Computed values

La2O2(O2) (space group C2/m), (11-1) surface, ending in O over O and La; r2SCAN meta-GGA; energy of occupied surface states above the valence band maximum: 0.34 eV; directionally averaged tensile surface stress: 1.6 N/m
Fe0.5Ni0.5B (space group Cmcm), random alloy; r2SCAN meta-GGA; volume per atom: 8.0 A^3/atom
BiMnSnO6 (space group P42nm); r2SCAN meta-GGA; Mn–O nearest-neighbor distance: 1.88 Å; Sn–O nearest-neighbor distance: 2.06 Å; Bi–O nearest-neighbor distance: 2.18 Å
VSiF6 (10-14) (space group R-3), outermost layer F, subsurface F and VSiF2, from the bulk band edges; r²SCAN+U; valence band maximum below the vacuum level: 5.95 eV
β-NiAl, dilute-limit Sn incorporation; r2SCAN meta-GGA (remark: it replaces Al; with a chemical potential of -1.14 eV for the replaced atom); dissolution energy from the elemental solute: 0.62 eV
yttrium aluminum carbide (YAlC) (space group Cmcm), (010) surface plane, outermost layer Al, subsurface YC; r²SCAN+rVV10; surface energy: 1.82 J/m^2
magnesium carbide (Mg2C) (space group Fm-3m), Li on the Mg site (Li_Mg); DD-RSH-CAM; acceptor level (0/-) above E_v: 0.09 eV; acceptor level (0/-) below E_c: 1.46 eV
h-BN (space group P63/mmc), Mg on B's site next to interstitial H; HSE06 hybrid DFT; metastable acceptor level (0/-) above E_v: 5.11 eV; metastable acceptor level (0/-) below E_c: 0.44 eV; metastable double acceptor level (-/2-) above E_v: 4.77 eV; metastable double acceptor level (-/2-) below E_c: 0.78 eV